DFT results

## Al3AsSb2 [P3m1], +3% biaxial strain in the (11-20) plane, other dimensions held
GGA-PBE results
wavenumber of the lowest-lying optical phonon at the Brillouin zone centre (negative if imaginary): 50.03 cm-1

## Ga1 Li1 P2 Sr1 [I-4m2, no. 119], under uniaxial strain of -1% in the [110] direction
SevenNet-l3i5 (machine-learned potential) results
wavenumber of the lowest-lying optical phonon at the Brillouin zone centre (negative if imaginary): 45.16 cm-1

## Ba1 Cd1 Fe1 H6 [F-43m, no. 216]
GGA-PBEsol results
wavenumber of the lowest-lying optical phonon at the Brillouin zone centre (negative if imaginary): 32.60 cm-1
average high-frequency dielectric constant: 7.486

## MgZnO2 [P3m1]
GGA-PBEsol results
wavenumber of the lowest-lying optical phonon at the Brillouin zone centre (negative if imaginary): 75.89 cm-1
average high-frequency dielectric constant: 4.156
long-wavelength index of refraction (isotropic average): 2.038
birefringence n_∥ − n_⊥ relative to the optic axis: -0.032

## Bi1 I2 S2 Sb1 [Pmn21, no. 31], under uniaxial strain of +1% in the [100] direction
SevenNet-0+D3(BJ) (machine-learned potential) results
wavenumber of the lowest-lying optical phonon at the Brillouin zone centre (negative if imaginary): 26.33 cm-1

## Si1 Ta1 [Cmmm, no. 65]
MACE-MPA-0 (machine-learned potential) results
wavenumber of the lowest-lying optical phonon at the Brillouin zone centre (negative if imaginary): -81.87 cm-1

## Ag2PbAsI [P3m1], +0.75% biaxial strain in the (0001) plane
GGA-PBEsol results
wavenumber of the lowest-lying optical phonon at the Brillouin zone centre (negative if imaginary): 26.03 cm-1

## ordered Sc0.5In0.5N [R-3m, no. 166]
r²SCAN results
wavenumber of the lowest-lying optical phonon at the Brillouin zone centre (negative if imaginary): 137.4 cm-1
average high-frequency dielectric constant: 8.129
long-wavelength index of refraction (isotropic average): 2.851
birefringence n_∥ − n_⊥ relative to the optic axis: -0.072

## Ni2CuIn3 [Cmmm]
PET-OMat-S (machine-learned potential) results
wavenumber of the lowest-lying optical phonon at the Brillouin zone centre (negative if imaginary): 58.38 cm-1

## ferroelectric LiTaO3 [R3c], +2.4% biaxial strain in the (0001) plane, other dimensions held
GGA-PBE results
wavenumber of the lowest-lying optical phonon at the Brillouin zone centre (negative if imaginary): 126.9 cm-1
average high-frequency dielectric constant: 5.005
long-wavelength index of refraction (isotropic average): 2.237
birefringence n_∥ − n_⊥ relative to the optic axis: -0.013
experiment: unstrained LiTaO3 (R3c): electronic permittivity = 4.5 (single crystal, in the basal plane, 300 K, infrared reflectivity fit), refractive index = 2.18 (single crystal, at 633 nm, listed as n0), size of the birefringence = 0.002 (at 632.8 nm)

## Pb3SnO [Pm-3m]
MACE-MPA-0 (machine-learned potential) results
wavenumber of the lowest-lying optical phonon at the Brillouin zone centre (negative if imaginary): -53.38 cm-1

## Bi1 I6 Sb1, freestanding sheet
SevenNet-l3i5+D3(BJ) (machine-learned potential) results
wavenumber of the lowest-lying optical phonon at the Brillouin zone centre (negative if imaginary): 29.30 cm-1

## Pt1 S2, freestanding sheet, constrained to the PtSe2 lattice
MACE-MPA-0 (machine-learned potential) results
wavenumber of the lowest-lying optical phonon at the Brillouin zone centre (negative if imaginary): 278.4 cm-1

## hexagonal-diamond Ge [P63/mmc]
r²SCAN results
wavenumber of the lowest-lying optical phonon at the Brillouin zone centre (negative if imaginary): 60.33 cm-1

## LaYAl2O6 [Imm2]
MACE-MPA-0 (machine-learned potential) results
wavenumber of the lowest-lying optical phonon at the Brillouin zone centre (negative if imaginary): 50.08 cm-1

## Ba2 Nb1 O6 Ti1 [P4/mmm, no. 123]
MACE-MPA-0 (machine-learned potential) results
wavenumber of the lowest-lying optical phonon at the Brillouin zone centre (negative if imaginary): -98.54 cm-1